[DD-PBE0 on HSE06 geometries] zircon-type ZrSiO4, Al_Si–P_Si center, charge +1, spin 1/2, about Cs symmetry, nucleus: Zr with 8 O at 2.12 to 2.34 Å, 2.34 Å from the atom with the most spin: CQ(⁹¹Zr) = -21.1 MHz, integrated spin magnetization in the atom's Voronoi volume = -0.010 electrons
[HSE06 hybrid DFT] monoclinic zirconium oxide (P2_1/c), Mg_Zr–N_O center, charge 0, spin 1/2, on the O site with 3 Zr at a mean 2.09 Å, about C1 symmetry, nucleus: Zr with 6 O at 2.11 to 2.22 Å and 1 N at 2.24 Å, 2.24 Å from the atom with the most spin: CQ(⁹¹Zr) = -22.6 MHz, η_EFG = 0.79, integrated spin magnetization in the atom's Voronoi volume = -0.007 electrons, spin-up minus spin-down s occupation in the atom's PAW sphere = -0.003 electrons, spin-up minus spin-down p occupation in the atom's PAW sphere = -0.001 electrons, atomic d spin population ρd (PAW sphere) = -0.007 electrons
[r2SCAN on HSE06 geometries] HZO (Pc), Sr_Hf–V_O center, polar orthorhombic phase, Hf and Zr in alternate (001) planes, charge +1, spin 1/2, on the O site with 2 Hf and 1 Zr at a mean 2.11 Å, about C1 symmetry, nucleus: Zr with 7 O at 2.07 to 2.26 Å, 2.07 Å from the atom with the most spin (remark: this charge is never the stable one): CQ(⁹¹Zr) = -26.1 MHz, integrated spin magnetization in the atom's Voronoi volume = -0.007 electrons
[HSE06 hybrid DFT] monoclinic hafnium dioxide (P2_1/c), Ta_Hf–Zr_Hf center, charge -1, spin 1, about C1 symmetry, nucleus: Zr with 7 O at 2.06 to 2.29 Å, part of the defect, 3.33 Å from the atom with the most spin (remark: not checked against measurements): CQ(⁹¹Zr) = -15.9 MHz, η_EFG = 0.55